First-principles data

formula & space group & functional & remark & E_f [eV/atom] \\
\hline
HfSnPtSeS5 & P1 & DFT (r2SCAN) & doubtful: it includes the strain energy of another functional's geometry & -0.85 \\